Calculated properties

Calculations on C on N's site next to N on O's site in Si2N2O (Cmc21) (charge -1, spin 1/2, about C1 symmetry, nucleus: Si with 1 O at 1.63 Å, 2 N at 1.72 to 1.74 Å and 1 C at 1.79 Å, 1.79 Å from the atom with the most spin) with PBEsol on HSE06 geometries (remark: the isotropic part lacks core polarization) yield a ²⁹Si a_iso of 29.4 MHz and an anisotropic ²⁹Si hyperfine constant b (A∥ = a + 2b) of -1.50 MHz.

With r2SCAN+rVV10, we obtain for the band of the Si-O stretch of OH bonded to Si (mixed with the bend of OH bonded to Si; motion of the slab's own bonds; the higher in wavenumber of 2 such; 2 modes per cell) at the reacting site after the step O-SiMe3* + AlMe2(OiPr) → O-AlMe(OiPr)* + SiMe4 (earlier: SiMe3(NMe2) binds at O-H and loses NMe2 as HNMe2) on (101) surface of α-cristobalite SiO2 with 4.9 Q³ silanols/nm² (1.6 nm² cell) (remark: the product may have lower forms) an average interatomic distance in the bonds that stretch of 1.609 Å, a longitudinal Cartesian force constant between the bonded atoms of 29.1 eV/Å² and a contribution of the assigned motion to the band of 53 %.

With LAK ΔSCF on r2SCAN geometries, we obtain for an O atom (of a hydroxyl; neighbours Zn at 1.93 Å (which has 4 O), Zn at 1.96 Å (4 O); H at 0.985 Å; 0.99 Å from the defect) at interstitial H (charge -1; as a hydroxyl; nearest metals Zn at 2.4 Å, In at 2.5 Å, Zn at 2.6 Å, Zn at 3.0 Å and In at 3.0 Å) in In-Ga-Zn oxide (amorphous, 2:1:2 metal atomic ratio) (remark: a learned potential made the glass; it may ionize in a larger cell; metals trap two of the electrons, and in HSE06 such forms are almost never as stable as charge +1; includes a lasting rearrangement of the glass; without the cell's charged background, about 0.2 eV higher per unit of positive charge) an O 1s core-level binding energy shift relative to the O average in the defect-free film of 0.96 eV.

With r2SCAN, we obtain for tetragonal (P42/nmc) HfO2 with Er on 6.25% of the cation sites and compensating vacancies on 1.56% of the O sites (clamped to the polar phase's (001) plane at 0% biaxial strain, in its own lowest orientation, one quasi-random Hf30Er2O63 cell) (remark: the same calculation in r2SCAN+rVV10 missed its lab check; the tetragonal cell is distorted, and is tetragonal only on average) an energy above the polar Pca2_1 film of 46.7 meV per formula unit.

Calculations on the aqueous oxidation of the Si-Si bond of SiH2(NH2)-SiH3 (a cluster model of silicon-rich nitride) by HO2⁻ (3 further explicit waters, etchant at 1 mol/L, multistep oxidation) with PBE0-D3(BJ)/SMD//B3LYP-D4 (remark: this method missed its lab check; the change with temperature is unreliable; probably overstates the barrier, as another protonated group would leave first) yield a log10 of the reaction rate per bond in 1/s from the Eyring equation at 80 °C with 1 M etchant of 5.4.

With r2SCAN, we obtain for germanium grain-boundary diffusion along the CSL Σ5 (210)[001] symmetric tilt boundary in face-centred cubic rhodium (remark: this method missed its lab check; may depend on the cell's width) an Arrhenius activation energy for diffusion along [1-20], including any point-defect formation term of 2.30 eV, an activation energy in the easiest direction minus the bulk value of -1.41 eV and a difference between grain-boundary and bulk activation energies plus segregation energy (lowest-barrier direction) of -2.24 eV.

Calculations on SiH3Cl(ads) → SiH3(ads) + Cl(ads) on MoSi2(112) (tetragonal, Si termination, Br precoverage 6.5 nm⁻²) (1.24 nm² cell) with rev-vdW-DF2 (remark: this method missed its lab check on clean surfaces' barriers; the layer has a lower arrangement that the search missed; the barrier may be too high, as the path starts above the reactants' lowest state; the surface itself rearranges; the layer rearranges into a higher form than its reference, and a lower one may exist) yield a saddle-point energy with respect to the gaseous reactant of 1.67 eV and a ΔETS relative to the clean surface (gas-phase reference for both) of 1.67 eV.

With PBEsol on HSE06 geometries, we obtain for Ge on Al's site next to Zr on Al's site in wurtzite AlN (P63mc) (charge -1, spin 1/2, about Cs symmetry, nucleus: N with 3 Al at 1.88 to 1.90 Å and 1 Ge at 1.98 Å, 4.09 Å from the atom with the most spin, mean of 2 alike) a ¹⁴N Fermi contact hyperfine constant of 11.6 MHz, an axial part b of the ¹⁴N hyperfine interaction (A∥ = a_iso + 2b) of 1.16 MHz, a ¹⁴N NQCC of 1.38 MHz and a spin-up minus spin-down electron count in the atom's Voronoi cell of 0.025 electrons.

Calculations on S at a substitutional site (S_{Si}) in c-elemental silicon (charge +1, spin 1/2, about Td symmetry, nucleus: Si with 4 Si at 2.35 to 2.37 Å, 3.77 Å from the atom with the most spin, mean of 12 alike) with HSE06 yield a spin-up minus spin-down electron count in the atom's Voronoi cell of 0.009 electrons, a net s-electron spin within the atom's projector augmented-wave sphere of 0.001 electrons, a spin-up minus spin-down p occupation in the atom's PAW sphere of 0.001 electrons and a d-projected spin magnetization within the atom's PAW sphere of 0.001 electrons.

Calculations on an MFM capacitor of P4mm-phase BaTiO3 (001) with its O-terminated RuO2(110) top and bottom electrodes shorted (11 cation planes thick, ending in BaO, rutile RuO2 strained to fit the film, single domain, polarity named as it started, at the interface that the polarization points toward) with r2SCAN+rVV10 (remark: not checked against measurements; the film didn't stay uniform, so its phase and any polarization are only the starting ones; an interface reacted) yield a density of atomic contacts across the interface between film-side O and electrode-side Ru of 1.3 per nm², a shortest contact distance between film O and electrode Ru atoms of 1.93 Å, a mean contact distance between the film's oxygen and the electrode's ruthenium atoms of 1.93 Å, a density of atomic contacts across the interface between film-side Ba and electrode-side O of 11.4 per nm², a shortest contact distance between film Ba and electrode O atoms of 2.57 Å and a mean contact distance between the film's barium and the electrode's oxygen atoms of 2.85 Å.

Calculations on one H2O molecule on free-standing graphene with a four-atom hole (one C and its three neighbours) (at the transition state for passing through) with r2SCAN+rVV10 yield a 7th highest normal-mode frequency of the guest in the harmonic, frozen-sheet approximation of 401 1/cm, a 8th highest normal-mode frequency of the guest in the harmonic, frozen-sheet approximation of 213 1/cm and an imaginary vibrational frequency along the pathway with the membrane atoms frozen of 250 1/cm.

With binary-encounter-Bethe (BEB) theory on G0W0 levels//ωB97X-D3(BJ), we obtain for gaseous MgI2 (name: magnesium diiodide) (remark: this method missed its lab check) a maximum total electron-impact ionization cross section of 14.1 Å².

With DD-PBE0 on r2SCAN geometries, we obtain for an Ti atom dissolved interstitially in amorphous LaAlO3 (mean over cells' lowest sites) (remark: not checked against measurements; a learned potential made the glass) an ε(+4/+3) − Ev of 3.52 eV and an ε(+3/+2) − Ev of 4.80 eV.

Calculations on solid Yb(C2H12B2N)2(thf)2 (C2H12B2N has SMILES [BH3-][N+]([BH3-])(C)C) (molecular crystal, space group P21/c, 4 formula units per primitive cell) with rev-vdW-DF2 (remark: this method missed its lab check on differences between like compounds; the crystal's bond lengths may be wrong, to judge by measurements; this functional's sublimation energies depend on the pseudopotentials) yield a static-lattice sublimation energy of 150.7 kJ/mol, an estimated sublimation enthalpy ΔH_sub at 298 K (static ΔE_sub − 2RT) of 145.7 kJ/mol, an E(unrelaxed isolated molecule) − E(crystal per molecule) of 161.2 kJ/mol and an energy of the gas-phase optimised molecule relative to the isolated molecule in its crystal conformation of -10.5 kJ/mol.

Calculations on In on Hf's site next to Ta on Hf's site in monoclinic HfO2 (P21/c) (charge -1, spin 1/2, about C1 symmetry, nucleus: Ta with 7 O at 2.01 to 2.23 Å, part of the defect and with the most spin) with PBEsol on HSE06 geometries yield a spin-up minus spin-down electron count in the atom's Voronoi cell of 0.556 electrons.

With r2SCAN+rVV10, we obtain for the removal of one surface atom as AlBr3(g) on Br-substituted α-Al2O3(1-102) (initially bare, 1.6 O replaced per nm², 2 Br per replaced O) (1.22 nm² cell) (remark: not checked against measurements; a rebuilt layer, which a real surface needn't reach; an upper bound) an energy required for removal at the least strongly held site found, any ligands being taken from the surface of 4.51 eV.

With HSE06 on r2SCAN geometries, we obtain for an O atom (bonded to 2 In and 1 Ga; 3.23 Å from the defect) at an O vacancy (charge +2; the missing O was bonded to 3 Ga; nearest metals Ga at 2.2 Å, Ga at 2.2 Å, Ga at 2.8 Å, Ga at 2.9 Å and Ga at 3.5 Å) in a-InGaO (In:Ga = 1:1) (remark: such values missed their lab check; a learned potential made the glass) a ¹⁷O quadrupolar coupling constant C_Q of 6.38 MHz.

Calculations on the reaction O-H* + TiCl4 → O-TiCl3* + HCl (first ligand exchange) on GaN(0001) with a 3:1 OH:H2O termination of the top-layer Ga atoms (1.05 nm² cell) with transition-state theory on HSE06-D3(BJ)//r2SCAN+rVV10 (remark: r2SCAN+rVV10 missed its lab check on barriers; a higher saddle may lie on the way; other bonds change too; the polar slab has an unscreened field; the saddle may be that of another motion) yield a log10 of the rate in s⁻¹ per unoccupied site for gas-phase reactant at 1 Torr crossing the barrier at 400 °C of 2.5, a log10 k (s⁻¹) for barrier crossing from the adsorbed state, 100 °C of -6.3, a log10 k (s⁻¹) for barrier crossing from the adsorbed state, 200 °C of -2.1, a log10 k (s⁻¹) for barrier crossing from the adsorbed state, 300 °C of 0.7 and a log10 k (s⁻¹) for barrier crossing from the adsorbed state, 400 °C of 2.7.

Calculations on an Co atom dissolved interstitially in amorphous Al3O3N (charge +1, Fermi level at mid-gap, mean over cells' lowest sites) with DD-PBE0 on r2SCAN geometries (remark: not checked against measurements; a learned potential made the glass) yield a solution energy referenced to the isolated Co atom of -2.50 eV.

With r2SCAN + one-dimensional multiphonon theory with HSE06 coupling, we obtain for Ge on Si's site next to Mg on Si's site in 4H-SiC (P63mc) (on the hexagonal site of Si and the quasi-cubic site of Si, net spin 2 μB at charge 0 and 1 μB at charge -1) (remark: the pair isn't bound at some charges; such values missed their lab check badly, and real capture can be far faster) a hole capture cross section by direct multiphonon emission at 300 K for the defect in charge state -1 of 2.2e-14 cm².

Calculations on breakdown of Al(CH3)3* into Al(CH3)2* and CH3* on an Mo(321) surface carrying a preadsorbed Br layer of 6.3 atoms per nm² (1.11 nm² cell) with optB88-vdW//rev-vdW-DF2 (remark: the same calculation in rev-vdW-DF2 missed its lab check on clean surfaces' barriers; the clean surface's value is doubtful) yield a ΔETS relative to the clean surface (gas-phase reference for both) of 1.96 eV.

Calculations on the reaction Sc(NH3)* + NH3(g) → Sc(NH3)2* at a top Sc atom (originally bonded to 6 F) on ScF3(100) at its sixfold site (1.62 nm² cell) with RPBE//r2SCAN+rVV10 (remark: not checked against measurements; a state may be metastable) yield a reaction energy for uptake of the ligand of 0.56 eV.

Calculations on the near-interface arsenic dangling bond (backed by two gallium atoms and one aluminum atom) in a stack of Al2O3 on arsenic-terminated GaAs(001) (1.0 Å into the GaAs from interface 2, the lower As-terminated (001) face of GaAs against Al2O3, total charge 0, reaction: As-H → bare As + H on a nearby anion) with HISS (remark: one path at one site in one model; not checked against measurements) yield an Ea,fwd of 2.05 eV, an Ea,rev of 0.67 eV and a ΔE = E_final − E_initial of 1.38 eV.

Calculations on osmium impurity atoms dissolved in TaC (tantalum(IV) carbide) (Fm-3m, #225) (rich limits set by the pure elements or spontaneous vacancies, ignoring other compounds) with r2SCAN (remark: not checked against measurements) yield an equilibrium interstitial diffusion activation energy Q in the Ta-rich limit, measured from its lowest-energy site of 8.35 eV and an equilibrium interstitial diffusion activation energy Q in the C-rich limit, measured from its lowest-energy site of 8.98 eV.